First-principles data

tungsten (W) (Im-3m), tensile loading in the [111] direction, uniaxial stress state; r²SCAN; elastic strain energy per atom under a tensile strain of 1% 2.0 meV/atom; elastic strain energy per atom under a tensile strain of 2.5% 11.6 meV/atom; elastic strain energy per atom under a tensile strain of 5% 41.8 meV/atom; elastic strain energy per atom under a tensile strain of 7.5% 87.3 meV/atom; elastic strain energy per atom under a tensile strain of 10% 143.8 meV/atom; elastic strain energy per atom under a tensile strain of 12.5% 208.6 meV/atom
silicon carbide (SiC) (P6_3mc), 4H, uniaxial compressive stress along [0001]; r²SCAN; energy increase ΔE over the unstrained state at 21.5% compressive strain 888.7 meV/atom; energy increase ΔE over the unstrained state at 22% compressive strain 924.1 meV/atom
molybdenum disilicide (MoSi2) (I4/mmm), C11b-type, sheared along [100] on the (001) plane, remaining stresses relaxed to zero; r²SCAN; stored elastic energy under 1.4% shear deformation 1.7 meV/atom; stored elastic energy under 3.5% shear deformation 10.9 meV/atom; stored elastic energy under 7% shear deformation 43.3 meV/atom; stored elastic energy under 10.5% shear deformation 96.2 meV/atom; stored elastic energy under 14% shear deformation 167.8 meV/atom; stored elastic energy under 17.5% shear deformation 256.4 meV/atom
rhodium aluminide (RhAl) (Pm-3m), shear plane (112), shear direction [-1-11], remaining stresses zero; r²SCAN; stored elastic energy under 1.4% shear deformation 0.9 meV/atom; stored elastic energy under 3.5% shear deformation 5.3 meV/atom; stored elastic energy under 7% shear deformation 17.2 meV/atom; stored elastic energy under 10.5% shear deformation 33.4 meV/atom; stored elastic energy under 14% shear deformation 54.8 meV/atom; stored elastic energy under 17.5% shear deformation 80.9 meV/atom
zirconium diboride (ZrB2) (P6/mmm), AlB2-type phase, under pure shear stress on (11-22) along [-1-123]; r²SCAN; stored elastic energy under 1.4% shear deformation 1.2 meV/atom; stored elastic energy under 3.5% shear deformation 7.4 meV/atom; stored elastic energy under 7% shear deformation 29.6 meV/atom; stored elastic energy under 10.5% shear deformation 66.1 meV/atom; stored elastic energy under 14% shear deformation 116.2 meV/atom; stored elastic energy under 17.5% shear deformation 178.9 meV/atom
tantalum nitride (TaN) (P-6m2), WC-type phase, under pure shear stress on (0001) along [1-100]; r²SCAN; stored elastic energy under 17.5% shear deformation 215.4 meV/atom; stored elastic energy under 19.2% shear deformation 246.7 meV/atom; stored elastic energy under 21% shear deformation 276.6 meV/atom
AuAl2 (Fm-3m), fluorite-type structure, in tension along [111], other stresses relaxed; r²SCAN; elastic strain energy per atom under a tensile strain of 1% 0.8 meV/atom; elastic strain energy per atom under a tensile strain of 2.5% 4.6 meV/atom; elastic strain energy per atom under a tensile strain of 5% 18.1 meV/atom; elastic strain energy per atom under a tensile strain of 7.5% 40.1 meV/atom; elastic strain energy per atom under a tensile strain of 10% 69.5 meV/atom; elastic strain energy per atom under a tensile strain of 12.5% 104.7 meV/atom
germanium (Ge) (Fd-3m), (100) equi-biaxial tensile straining with free Poisson relaxation perpendicular to the plane; r²SCAN; elastic strain energy per atom under a biaxial strain of 20% 437.2 meV/atom
silicon (Si) (Fd-3m), ordered As-for-Si substitution (1 per 32 Si sites), charge-neutral Si31As cell with I-43m symmetry, sheared on the (111) plane in the [11-2] direction, remaining stresses relaxed to zero; r²SCAN; stored elastic energy under 42% shear deformation 346.5 meV/atom; stored elastic energy under 45.5% shear deformation 386.9 meV/atom
indium phosphide (InP) (F-43m), tensile loading in the [210] direction, uniaxial stress state; r²SCAN; elastic strain energy per atom under a tensile strain of 1% 0.6 meV/atom; elastic strain energy per atom under a tensile strain of 2.5% 3.9 meV/atom; elastic strain energy per atom under a tensile strain of 5% 15.4 meV/atom; elastic strain energy per atom under a tensile strain of 7.5% 34.0 meV/atom; elastic strain energy per atom under a tensile strain of 10% 59.1 meV/atom; elastic strain energy per atom under a tensile strain of 12.5% 89.9 meV/atom
aluminum oxide (Al2O3) (R-3c), corundum phase, relaxed shear deformation on the (01-12) plane in the [01-1-1] direction; r²SCAN; stored elastic energy under 21% shear deformation 209.1 meV/atom; stored elastic energy under 24.5% shear deformation 279.2 meV/atom; stored elastic energy under 28% shear deformation 354.7 meV/atom
ruthenium aluminide (RuAl) (Pm-3m), tensile loading in the [100] direction, uniaxial stress state; r²SCAN; elastic strain energy per atom under a tensile strain of 1% 1.0 meV/atom; elastic strain energy per atom under a tensile strain of 2.5% 5.9 meV/atom; elastic strain energy per atom under a tensile strain of 5% 22.5 meV/atom; elastic strain energy per atom under a tensile strain of 7.5% 48.4 meV/atom; elastic strain energy per atom under a tensile strain of 10% 82.4 meV/atom; elastic strain energy per atom under a tensile strain of 12.5% 123.2 meV/atom
lithium niobate (LiNbO3) (R3c), LiNbO3-type, uniaxial tension along [10-10], other stress components relaxed; r²SCAN; elastic strain energy per atom under a tensile strain of 1% 0.5 meV/atom; elastic strain energy per atom under a tensile strain of 2.5% 3.2 meV/atom; elastic strain energy per atom under a tensile strain of 5% 12.2 meV/atom; elastic strain energy per atom under a tensile strain of 7.5% 25.6 meV/atom; elastic strain energy per atom under a tensile strain of 8.8% 33.5 meV/atom; elastic strain energy per atom under a tensile strain of 10% 41.6 meV/atom
iron (Fe) (Im-3m), tensile loading in the [111] direction, uniaxial stress state; GGA-PBEsol (remark: past the first instability in PBEsol); elastic strain energy per atom under a tensile strain of 25% 322.2 meV/atom; elastic strain energy per atom under a tensile strain of 27.5% 371.6 meV/atom; elastic strain energy per atom under a tensile strain of 30% 421.1 meV/atom; elastic strain energy per atom under a tensile strain of 32.5% 470.1 meV/atom; elastic strain energy per atom under a tensile strain of 35% 518.1 meV/atom
platinum (Pt) (Fm-3m), shear plane (110), shear direction [001], remaining stresses zero; r²SCAN (remark: a lower, probably false magnetic state was set aside); stored elastic energy under 1.4% shear deformation 0.5 meV/atom; stored elastic energy under 3.5% shear deformation 2.9 meV/atom
Cu (Fm-3m), in biaxial tension in (111), equal strains in the plane, free along its normal; r²SCAN; elastic strain energy per atom under a biaxial strain of 0.8% 1.4 meV/atom; elastic strain energy per atom under a biaxial strain of 2% 8.2 meV/atom; elastic strain energy per atom under a biaxial strain of 4% 29.7 meV/atom; elastic strain energy per atom under a biaxial strain of 6% 60.7 meV/atom; elastic strain energy per atom under a biaxial strain of 8% 98.4 meV/atom; elastic strain energy per atom under a biaxial strain of 10% 140.6 meV/atom
tantalum (Ta) (Im-3m), (100) equi-biaxial tensile straining with free Poisson relaxation perpendicular to the plane; r²SCAN; elastic strain energy per atom under a biaxial strain of 0.8% 1.6 meV/atom; elastic strain energy per atom under a biaxial strain of 2% 10.0 meV/atom; elastic strain energy per atom under a biaxial strain of 3% 21.6 meV/atom; elastic strain energy per atom under a biaxial strain of 3.5% 28.6 meV/atom; elastic strain energy per atom under a biaxial strain of 3.8% 32.2 meV/atom; elastic strain energy per atom under a biaxial strain of 4% 35.7 meV/atom
titanium nitride (TiN) (Fm-3m), tensile loading in the [111] direction, uniaxial stress state; r²SCAN (remark: past the first instability in r2SCAN); elastic strain energy per atom under a tensile strain of 47.5% 1999.4 meV/atom
cobalt disilicide (CoSi2) (Fm-3m), fluorite structure, under hydrostatic tensile loading; r²SCAN; deformation energy at mean linear strain ε_m = 0.8% 4.1 meV/atom; deformation energy at mean linear strain ε_m = 2% 25.4 meV/atom; deformation energy at mean linear strain ε_m = 4% 95.8 meV/atom; deformation energy at mean linear strain ε_m = 6% 201.6 meV/atom; deformation energy at mean linear strain ε_m = 8% 332.5 meV/atom; deformation energy at mean linear strain ε_m = 10% 480.9 meV/atom
silica (SiO2) (P3_121), α-quartz structure, uniaxial strain perpendicular to the (10-10) plane, in-plane lattice parameters fixed; r²SCAN; elastic strain energy per atom under a tensile strain of 1.2% 0.4 meV/atom; elastic strain energy per atom under a tensile strain of 3% 2.8 meV/atom; elastic strain energy per atom under a tensile strain of 6% 11.4 meV/atom; elastic strain energy per atom under a tensile strain of 7.5% 18.7 meV/atom; elastic strain energy per atom under a tensile strain of 9% 29.0 meV/atom; elastic strain energy per atom under a tensile strain of 12% 59.4 meV/atom
HfO2 (P21/c), baddeleyite structure, axes a < b < c, β = 100°, in tension along [100], other stresses relaxed; r²SCAN; elastic strain energy per atom under a tensile strain of 1% 0.9 meV/atom; elastic strain energy per atom under a tensile strain of 2.5% 5.5 meV/atom; elastic strain energy per atom under a tensile strain of 5% 22.5 meV/atom; elastic strain energy per atom under a tensile strain of 7.5% 50.7 meV/atom; elastic strain energy per atom under a tensile strain of 8.8% 68.7 meV/atom; elastic strain energy per atom under a tensile strain of 10% 89.1 meV/atom
titanium disilicide (TiSi2) (Fddd), C54 crystal, b axis shortest and c longest, stretched parallel to [100], all but the axial stress relaxed; r²SCAN; elastic strain energy per atom under a tensile strain of 11.2% 127.4 meV/atom; elastic strain energy per atom under a tensile strain of 11.6% 133.3 meV/atom; elastic strain energy per atom under a tensile strain of 11.9% 138.5 meV/atom; elastic strain energy per atom under a tensile strain of 12.2% 144.0 meV/atom; elastic strain energy per atom under a tensile strain of 12.5% 149.2 meV/atom
aluminum nitride (AlN) (P6_3mc), WZ, (10-10)[0001] shear loading, other σ_ij = 0; r²SCAN (remark: past the first instability in r2SCAN); stored elastic energy under 28% shear deformation 291.0 meV/atom; stored elastic energy under 31.5% shear deformation 354.8 meV/atom; stored elastic energy under 32.4% shear deformation 370.5 meV/atom; stored elastic energy under 33.2% shear deformation 383.1 meV/atom
silicon nitride (Si3N4) (P6_3/m), β-Si3N4 structure, uniaxial compression along [2-1-10], all other stress components relaxed; r²SCAN; energy increase ΔE over the unstrained state at 12% compressive strain 151.4 meV/atom; energy increase ΔE over the unstrained state at 14% compressive strain 202.0 meV/atom; energy increase ΔE over the unstrained state at 14.2% compressive strain 208.7 meV/atom
aluminum (Al) (Fm-3m), (100) equi-biaxial tensile straining with free Poisson relaxation perpendicular to the plane; r²SCAN; elastic strain energy per atom under a biaxial strain of 9.5% 90.9 meV/atom; elastic strain energy per atom under a biaxial strain of 10% 97.8 meV/atom
nickel monoaluminide (NiAl) (Pm-3m), shear plane (112), shear direction [-1-11], remaining stresses zero; r²SCAN; stored elastic energy under 1.4% shear deformation 0.4 meV/atom; stored elastic energy under 3.5% shear deformation 2.2 meV/atom; stored elastic energy under 7% shear deformation 8.1 meV/atom; stored elastic energy under 10.5% shear deformation 17.0 meV/atom; stored elastic energy under 14% shear deformation 28.2 meV/atom; stored elastic energy under 17.5% shear deformation 41.3 meV/atom
gallium nitride (GaN) (P6_3mc), WZ, (10-10)[-12-10] shear loading, other σ_ij = 0; r²SCAN; stored elastic energy under 21% shear deformation 161.3 meV/atom; stored elastic energy under 24.5% shear deformation 211.1 meV/atom; stored elastic energy under 28% shear deformation 263.0 meV/atom; stored elastic energy under 31.5% shear deformation 314.7 meV/atom
scandium trialuminide (Al3Sc) (Pm-3m), L12, pulled along [100], free to relax laterally and in shear; r²SCAN (remark: past the first instability in r2SCAN); elastic strain energy per atom under a tensile strain of 30% 435.7 meV/atom; elastic strain energy per atom under a tensile strain of 32.5% 483.6 meV/atom; elastic strain energy per atom under a tensile strain of 35% 530.4 meV/atom
Mo (Im-3m), in shear on (110) along [001], other stresses relaxed; r²SCAN; stored elastic energy under 21% shear deformation 205.8 meV/atom; stored elastic energy under 24.5% shear deformation 271.3 meV/atom; stored elastic energy under 28% shear deformation 343.7 meV/atom; stored elastic energy under 31.5% shear deformation 420.5 meV/atom; stored elastic energy under 35% shear deformation 496.8 meV/atom; stored elastic energy under 38.5% shear deformation 567.5 meV/atom
lanthana (La2O3) (P-3m1), A-type structure, in shear on (0001) along [-12-10], other stresses relaxed; r²SCAN (remark: the structure may change to another form before the highest stress; the indices depend on the axes' setting, which may be turned 180° about c from the usual one); stored elastic energy under 45.5% shear deformation 199.2 meV/atom; stored elastic energy under 49% shear deformation 219.3 meV/atom
C (Fd-3m), in tension along [100], other stresses relaxed; r²SCAN; elastic strain energy per atom under a tensile strain of 15% 384.0 meV/atom; elastic strain energy per atom under a tensile strain of 17.5% 511.1 meV/atom; elastic strain energy per atom under a tensile strain of 20% 652.2 meV/atom; elastic strain energy per atom under a tensile strain of 22.5% 806.0 meV/atom; elastic strain energy per atom under a tensile strain of 25% 970.7 meV/atom; elastic strain energy per atom under a tensile strain of 27.5% 1144.9 meV/atom
NiSi (Pnma), MnP-type structure, axes b < a < c, in biaxial tension in (001), equal strains in the plane, free along its normal; r²SCAN; elastic strain energy per atom under a biaxial strain of 14% 241.9 meV/atom